crystal & theory & remark & thermochemical threshold energy at 0 K [eV] \\
\hline
loss of I⁻ from ZrI3 on gas-phase electron attachment to leave neutral ZrI2 & r²SCAN-D4//ωB97X-D3(BJ) & not checked against measurements & 0.73 \\
electron-attachment-induced fragmentation of gaseous Si(SiH3) into SiH3⁻ and a neutral silicon atom & PBE0-D3(BJ)//ωB97X-D3(BJ) & not checked against measurements & 1.20 \\